Within DFT-r2SCAN, B2 ScRu in Pm-3m, #221 is found to have a plasma frequency ω_p of 7.64 eV, a root-mean-square Fermi velocity of 7.01 ×10⁵ m/s and a figure of merit ρ_0λ of 6.48 ×10⁻¹⁶ Ω m².

HfTa3Mn8 in P3m1, #156 was studied in DFT-r2SCAN, where its plasma frequency ω_p equals 1.44 eV, its root-mean-square Fermi velocity equals 1.35 ×10⁵ m/s, its figure of merit ρ_0λ equals 35.2 ×10⁻¹⁶ Ω m², its minimum plasma frequency equals 1.24 eV, its Drude plasma energy (maximum over directions) equals 1.53 eV and its ρ_0λ along the best axis equals 31.5 ×10⁻¹⁶ Ω m².

Within DFT-r2SCAN, YCo2As2 in P4/nmm, #129 is found to have a plasma frequency ω_p of 3.98 eV, a root-mean-square Fermi velocity of 4.57 ×10⁵ m/s, a figure of merit ρ_0λ of 15.0 ×10⁻¹⁶ Ω m², a minimum plasma frequency of 2.44 eV, a Drude plasma energy (maximum over directions) of 4.56 eV and a ρ_0λ along the best axis of 11.5 ×10⁻¹⁶ Ω m².

Within DFT-r2SCAN, Mn3FeSe6 in R3, #146 is found to have a plasma frequency ω_p of 2.15 eV, a root-mean-square Fermi velocity of 3.30 ×10⁵ m/s, a figure of merit ρ_0λ of 37.4 ×10⁻¹⁶ Ω m², a minimum plasma frequency of 1.97 eV, a Drude plasma energy (maximum over directions) of 2.45 eV and a ρ_0λ along the best axis of 29.6 ×10⁻¹⁶ Ω m².

BaPd6Sn4 in P-6m2 was studied in DFT-r2SCAN, where its plasma frequency ω_p equals 3.52 eV, its root-mean-square Fermi velocity equals 4.90 ×10⁵ m/s, its figure of merit ρ_0λ equals 21.2 ×10⁻¹⁶ Ω m², its minimum plasma frequency equals 2.79 eV, its Drude plasma energy (maximum over directions) equals 4.65 eV and its ρ_0λ along the best axis equals 13.2 ×10⁻¹⁶ Ω m².

Zr2NiPt in P21/m was studied in DFT-r2SCAN, where its plasma frequency ω_p equals 3.39 eV, its root-mean-square Fermi velocity equals 4.20 ×10⁵ m/s, its figure of merit ρ_0λ equals 19.1 ×10⁻¹⁶ Ω m², its minimum plasma frequency equals 3.11 eV, its Drude plasma energy (maximum over directions) equals 3.86 eV and its ρ_0λ along the best axis equals 15.0 ×10⁻¹⁶ Ω m².

Within DFT-r2SCAN, La2Pd4ZnGe3 in P-4m2, #115 is found to have a plasma frequency ω_p of 3.88 eV, a root-mean-square Fermi velocity of 4.74 ×10⁵ m/s, a figure of merit ρ_0λ of 16.7 ×10⁻¹⁶ Ω m², a minimum plasma frequency of 3.07 eV, a Drude plasma energy (maximum over directions) of 4.22 eV and a ρ_0λ along the best axis of 14.0 ×10⁻¹⁶ Ω m².

Within DFT-r2SCAN, Ag6ReF12 in R-3, #148 is found to have a plasma frequency ω_p of 0.57 eV, a root-mean-square Fermi velocity of 0.72 ×10⁵ m/s, a figure of merit ρ_0λ of 113 ×10⁻¹⁶ Ω m², a minimum plasma frequency of 0.55 eV, a Drude plasma energy (maximum over directions) of 0.61 eV and a ρ_0λ along the best axis of 92.9 ×10⁻¹⁶ Ω m².

Within DFT-r2SCAN, Sc3Au9Zn2 in Immm, #71 is found to have a plasma frequency ω_p of 4.14 eV, a root-mean-square Fermi velocity of 5.08 ×10⁵ m/s, a figure of merit ρ_0λ of 16.2 ×10⁻¹⁶ Ω m², a minimum plasma frequency of 3.65 eV, a Drude plasma energy (maximum over directions) of 4.72 eV and a ρ_0λ along the best axis of 12.2 ×10⁻¹⁶ Ω m².

Within r2SCAN+rVV10, KReCl6 in F-43m is found to have a plasma frequency ω_p of 1.51 eV, a root-mean-square Fermi velocity of 2.03 ×10⁵ m/s, a figure of merit ρ_0λ of 44.7 ×10⁻¹⁶ Ω m² and a transport spin polarization of 100 %.

Within DFT-r2SCAN, Sc2V4Ge3C3 in C2/c, #15 is found to have a plasma frequency ω_p of 2.36 eV, a root-mean-square Fermi velocity of 2.19 ×10⁵ m/s, a figure of merit ρ_0λ of 21.7 ×10⁻¹⁶ Ω m², a minimum plasma frequency of 1.54 eV, a Drude plasma energy (maximum over directions) of 2.70 eV and a ρ_0λ along the best axis of 16.8 ×10⁻¹⁶ Ω m².

Within r2SCAN+rVV10, Ba2GaGeTe5 in Cmc21, #36 is found to have a plasma frequency ω_p of 1.67 eV, a root-mean-square Fermi velocity of 3.13 ×10⁵ m/s, a figure of merit ρ_0λ of 62.1 ×10⁻¹⁶ Ω m², a minimum plasma frequency of 0.39 eV, a Drude plasma energy (maximum over directions) of 2.35 eV and a ρ_0λ along the best axis of 35.1 ×10⁻¹⁶ Ω m².